{"compound": "β-ZrSi", "system": "partner: GaN(10-10), face: (0 1 0)", "method": "r2SCAN+rVV10", "work of adhesion W_ad on GaN(10−10) (r2SCAN+rVV10) [J/m²]": 2.51, "adhesion-to-cohesion ratio for contact with GaN(10−10) at the r²SCAN-rVV10 level": 0.53, "interface energy γ_int on GaN(10−10) from r²SCAN+rVV10 [J/m²]": 1.95}